First-principles data

| Crystal | Space group | Case | Functional | Remark | Result |
|---|---|---|---|---|---|
| Si (elemental silicon) | Fd-3m, No. 227 | periodically ordered alloy containing 1 Zn_Si per 16 Si lattice sites, neutral Si15Zn supercell, space group F-43m, (111)[11-2] shear, all other stress components relaxed | HSE06 on r2SCAN geometries | not checked against measurements; earlier instabilities weren't tested | estimated ideal shear strength (ISS) at the peak strain from r2SCAN 8.16 GPa |
| single Ag atom on freestanding monolayer h-BN with a tetravacancy (one B and its three nearest neighbours missing) | - | - | rev-vdW-DF2 on r2SCAN+rVV10 geometries | the same calculation in r2SCAN+rVV10 missed its lab check | binding energy at the global-minimum site with respect to the free atom, positive if bound 0.57 eV; transition-state energy for penetration relative to the free atom -0.58 eV; lowest-energy-site energy with respect to an adatom on the pristine monolayer -0.39 eV; saddle-point energy for permeation through the sheet, relative to an adatom on the pristine sheet -0.40 eV |
| InGaZnO4 in a low-density amorphous state at 5.53 g/cm³ | - | O atom (neighbours Ga at 1.81 Å (which has 4 O), Ga at 1.86 Å (3 O), In at 2.14 Å (6 O); 3.06 Å from the defect) at an O vacancy (charge 0; the missing O was bonded to 1 Ga and 2 Zn; nearest metals Ga at 1.4 Å, Zn at 1.8 Å, Ga at 2.9 Å, Zn at 3.1 Å and Ga at 3.8 Å) | LAK ΔSCF on r2SCAN geometries | not checked against measurements; a learned potential made the glass | ΔEB(O 1s) with respect to the pristine-film O average -0.34 eV |
| reaction Rh(EtCp)(CO)2(g) + 5/4 O2(g) → Rh(s) + cyclo[C(CHCH3)CHCHCHCH](g) + 2 CO2(g) + 1/2 H2O(g) | - | - | RPBE//rev-vdW-DF2 | this method missed its lab check, putting depositions too far uphill | electronic energy of reaction -4.90 eV; ΔG at 200 °C with each gas at 1 bar -5.65 eV; ΔG at 300 °C with each gas at 1 bar -5.81 eV; ΔG at 400 °C with each gas at 1 bar -5.96 eV |
| HfZrO4 | Pc | interstitial H next to interstitial H, polar orthorhombic phase, Hf and Zr in alternate (001) planes, charge -1, spin 1/2, about C1 symmetry, nucleus: Zr with 7 O at 2.06 to 2.33 Å and 1 H at 2.22 Å, 3.71 Å from the atom with the most spin | r2SCAN on HSE06 geometries | hardly checked against measurements for such a metal; this charge is never the stable one; the orbital term is left out, and may be large; the isotropic part lacks core polarization; in a test radical the isotropic part was over 25% off the all-electron value | ⁹¹Zr dipolar hyperfine term T (A∥ = a_iso + 2T) -5.72 MHz |
| hexagonal lanthanum(III) oxide | - | zirconium on the lanthanum site, energetically preferred configuration in each charge state | HSE06 | not checked against measurements | ΔEf (q = -1, EF = E_VBM) at a hydrostatic volume change ΔV/V0 = -1.5% -21 meV; ΔEf (q = -1, EF = E_VBM) at a hydrostatic volume change ΔV/V0 = +1.5% 0 meV; formation enthalpy change of the defect in charge state -1 with -2% equibiaxial strain in the (001) plane, Fermi energy at the valence-band edge -65 meV; formation enthalpy change of the defect in charge state -1 with +2% equibiaxial strain in the (001) plane, Fermi energy at the valence-band edge -131 meV; strain-induced shift in formation energy for the lowest-energy defect orientation, uniaxial stress along [100], -1% strain, q = -1, EF = E_VBM -64 meV; strain-induced shift in formation energy for the lowest-energy defect orientation, uniaxial stress along [100], +1% strain, q = -1, EF = E_VBM -78 meV |
| substrate-free HfO2 film with a thickness of 8 cation layers, cut parallel to the (011) plane of the polar Pca21 crystal | - | polar axis ∥ c, biaxial strain ε = +1.5%, 1 × (OH⁻ on the +P face, H⁺ on the −P face) added per 38 Å² surface cell | r2SCAN+rVV10 | not checked against measurements | vertical distance from cation layer 1 to cation layer 2, counted from the surface with positive bound charge 1.352 angstrom; vertical distance from cation layer 2 to cation layer 3, counted from the surface with positive bound charge 1.958 angstrom; vertical distance from cation layer 3 to cation layer 4, counted from the surface with positive bound charge 1.692 angstrom; vertical distance from cation layer 4 to cation layer 5, counted from the surface with positive bound charge 1.809 angstrom; vertical distance from cation layer 5 to cation layer 6, counted from the surface with positive bound charge 1.705 angstrom; vertical distance from cation layer 6 to cation layer 7, counted from the surface with positive bound charge 1.857 angstrom |
| NiSi(010) slab with one Pt atom substituted at the Si site 1.6 Å below its Ni/Si-terminated surface | - | lattice parameters b < a < c | BEEF-vdW on rescaled rev-vdW-DF2 geometries | the same calculation in rev-vdW-DF2 missed its lab check on pure metals; a host atom moved far off its site | substitutional energy of Pt at the Si site (μ_Pt and μ_Si from the pure solids) 0.37 eV; seg. energy (ref. like site at depth 5.0 Å, negative favors this site) -1.04 eV |
| amorphous Ga2O3 | - | Ga atom (bonded to 5 O at 1.82 to 2.23 Å), defect-free, quenched sample 1 | r²SCAN | such values missed their lab check; a learned potential made the glass; the sign means little, as η is near 1 | NQCC C_Q for Ga-71 -11.2 MHz; EFG asymmetry parameter η 0.99 |
| freestanding (010)-oriented monoclinic ZrO2 (P21/c) thin film with a thickness of 6 cation layers | - | 1 O replaced by NH on each surface per 27 Å² cell | PBEsol on r2SCAN+rVV10 geometries | not checked against measurements; sensitive to the arrangement of H | magnitude of the vacuum potential step across the slab 0.00 eV |
| gaseous Rh(OAc)2 | - | name: bis(acetato)rhodium | ωB97M-V//ωB97X-D3(BJ) | not checked against measurements; a ground state's spin is unsure | IE_ad 8.67 eV |
| isolated Al⁰–Co⁰ atom pair | - | state: lowest found, energy reference: free atoms | scalar-relativistic CCSD(T) | not checked against measurements | interaction energy at a separation of 0.45 Å 951.4 eV; interaction energy at a separation of 0.5 Å 701.1 eV; interaction energy at a separation of 0.6 Å 404.9 eV; interaction energy at a separation of 0.7 Å 246.7 eV; interaction energy at a separation of 0.8 Å 148.7 eV; interaction energy at a separation of 0.9 Å 88.62 eV |
| gaseous Rh(OH)2 | - | name: dihydroxorhodium | B2GP-PLYP-D3(BJ)//ωB97X-D3(BJ) | not checked against measurements; a ground state's spin is unsure | IE_ad 9.01 eV |
| Ge (Fd-3m) with Al on 3.12% of the Ge sites (1.4×10²¹ cm⁻³) | - | periodic array of neutral dopants, at the undoped r2SCAN lattice, no spin-orbit coupling, conduction band edge taken at L | LAK on r2SCAN geometries | not checked against measurements | E_VBM − EF of the pure host at equal hole concentration with a homogeneous compensating background charge 0.484 eV |
| thermal ALD of Ir on Ir(111) from IrCl(CO)3, then H2O | - | doses: 10 Pa for 2 s then 100 Pa for 10 s, with 5 s purges | a mean-field microkinetic model on RPBE//rev-vdW-DF2 (worse than guessing on published processes) | this model missed its lab check; the model has no sink for the precursor's carbon, so any that stays limits growth; no growth of Ir; that may be false, as this functional puts deposition too far uphill | net Ir atom uptake per ALD cycle at 100 °C 0.00 atoms/nm² |
| Ti5Si3 (pentatitanium trisilicide) | P6_3/mcm, No. 193 | (0001) facet, outer planes as cut: Ti2/Ti3Si3/Ti2/Ti3Si3 at depths of 0.0/1.3/2.6/3.8 Å | r2SCAN+rVV10//rev-vdW-DF2 | not checked against measurements | γ_surf (at mid-range chemical potentials) 2.3 J/m2 |
| initially bare C-type (bixbyite) In2O3(111) after HF adsorption to a surface coverage of 1.7 per square nanometer | - | removal of one surface atom as H2O(g), simulation cell with a 1.78 nm² cross-section parallel to the surface | r2SCAN+rVV10 | not checked against measurements; an upper bound | energy cost of removal at the easiest site found, with any ligands abstracted from the surface 2.73 eV |
| initially unpassivated copper (111) surface with oxygen adsorbed to an areal density of 18.2 atoms/nm² | - | simulation cell with a 0.66 nm² cross-section parallel to the surface | rev-vdW-DF2//r2SCAN+rVV10 | a rebuilt layer, which a real surface needn't reach; r2SCAN+rVV10 missed its lab check on level shifts; r2SCAN+rVV10's magnetism here may be an artefact | work function 5.27 eV; shift in work function (ΔΦ) caused by the surface modification 0.21 eV |
| reaction 3 Rh(CH2CHCH2)(CO)2(g) + 4 SiH3N(CH3)2(g) → Rh3Si4(s) + 3 CH3CHCH2(g) + 4 HN(CH3)2(g) + 6 CO(g) + 5/2 H2(g) | - | - | ωB97M(2) with measured sublimation enthalpies and rev-vdW-DF2's formation energy of the solid | the same calculation in ωB97M-V missed its lab check | ΔH_rxn(298 K) -3.72 eV |
| MoSi2 (moly disilicide) | - | [1-10] step on the (110) surface, C11b structure, unreconstructed, one layer high, from the vicinal (2 2 -1) surface with terraces 15.6 Å wide, lowest-energy edge termination in PBEsol at midway chemical potentials, whose least coordinated atom is Si with 5 neighbours, with 1 more Si atom per period than the crystal and its terraces would have, for the Si atom with 9 neighbours within 3.13 Å | PBEsol | - | displacement u⊥ from the bulk lattice site (normal to the vicinal plane, positive outwards) 0.19 angstrom; average change from bulk in the lengths of bonds to neighboring atoms 1.3 % |
| RuAl (ruthenium monoaluminide) | Pm-3m, No. 221 | randomly distributed Cu_Ru substitutional defects, 6.1 defects per 100 lattice sites, i.e. 12% of the Ru sublattice | LDA on PBEsol geometries | - | electronic density of states at the Fermi energy, N(EF) 0.64 states/(eV atom) |
| AlMe3 adsorbed on AlN(0001), with NH2 on three in four of the top Al atoms and NH3 on the rest | - | molecular adsorbate, areal density 1.00 nm⁻² | RPA@PBEsol//r2SCAN+rVV10 | not checked against measurements; the slab has an unscreened polarization field; counts from the monomer, though the vapour can be largely dimers | adsorbate binding energy Eb (more negative = stronger binding) -0.89 eV |
| β-trisilicon tetranitride | - | tantalum in an interstitial position, energetically preferred configuration in each charge state | r²SCAN | not checked against measurements | (2+/+) thermodynamic transition level above the valence band edge 2.48 eV; pressure coefficient of the (+2/+1) transition level relative to the valence band maximum 0 meV/GPa; d[EC − ε(+2/+1)]/dP 15 meV/GPa |
| N on O's site in amorphous In-Ga-Zn oxide (In:Ga:Zn = 1:1:4) | - | mean over sites, Fermi level at the conduction band minimum, against ½N2 and ½O2 | HISS | a learned potential made the glass; not checked against measurements, and a related check on crystals missed | E_form, charge state +1 6.18 eV; E_form, charge state -1 3.80 eV |
| Si3N4 film on the Si(111) substrate | - | mean line of the regular Si atoms inside the Si in a stack | HSE06 ΔSCF | one small model of the interface | Si 2p core-level binding energy referenced to the VBM of silicon and calibrated against one experimental peak 99.15 eV |
| an O vacancy near the interface of amorphous SiO2 on amorphous InGaZnO4 (model 2) | - | 5.4 Å into the amorphous SiO2 from interface 1, total charge 0, reaction: Si-Si + HCl → Si-Cl + H-Si | HISS | one path at one site in one model; may include a change elsewhere in the stack; not checked against measurements | Ea,fwd 1.87 eV; backward barrier 1.58 eV; reaction energy ΔEr (EFS − EIS) 0.28 eV |
| low-density a-SiO2 | - | one H2O molecule, solute at rest in its lowest-energy site in one amorphous cell, centred 3.02 Å from the nearest atom of the solute-free host, minimum solute–host separation r(H–O) = 2.21 Å | r2SCAN+rVV10 | the glass is a bond-switching model | overall charge on the molecule by Bader partitioning 0.00 e; bond length (maximum over the molecule's bonds) 0.969 angstrom; maximum atomic displacement of the glass 0.11 angstrom; energy cost of deforming the glass 0.03 eV |
| germanium-doped silicon (Fd-3m) with a substitutional dopant concentration of 3.9×10²⁰ cm⁻³ (0.781 at.%) | - | neutral dopants arranged periodically, cell fixed to the undoped r2SCAN cell | r²SCAN | not checked against measurements | calculated lattice-strain component of ΔEg upon doping 0.002 eV |
| HfSi2 (hafnium disilicide) | Cmcm, No. 63 | off-center Hf on the Si site, 4c Si position, closest atom Si at 2.39 Å | PBEsol + defect scattering theory | not checked against measurements | isotropic average of the dilute-limit defect resistivity per at.% 30.0 μΩ cm per at.% |
| gas-phase ion-pair formation e⁻ + ZrCp(NH2)2 → Zr(NH2)2⁺ + Cp⁻ + e⁻ | - | - | ωB97M-V//ωB97X-D3(BJ) | not checked against measurements | reaction threshold energy from thermochemistry at 0 K 8.80 eV |
| SiO2 film on Si3N4 | - | N atom (bonded to 4 Si at 1.79 to 2.03 Å; 4.6 Å from the defect's centre; 3.0 Å into the amorphous Si3N4 from the interface) at an O vacancy (charge +2; 0.4 Å into the amorphous Si3N4 from the interface) in a stack | r2SCAN ΔSCF on HSE06 geometries | atoms' shifts narrowly missed their lab check; one small model of the interface | N 1s BE shift vs. the same atom without the defect 1.91 eV |
| gas-phase reaction TaF4I → TaF4 + I | - | - | a collision-limit estimate on PBE0-D3(BJ) | not checked against measurements | log10 of the upper-bound first-order rate constant (s⁻¹) in the high-pressure limit at 200 °C -12.1; log10 of the upper-bound first-order rate constant (s⁻¹) in the high-pressure limit at 300 °C -7.1; log10 of the upper-bound first-order rate constant (s⁻¹) in the high-pressure limit at 400 °C -3.6 |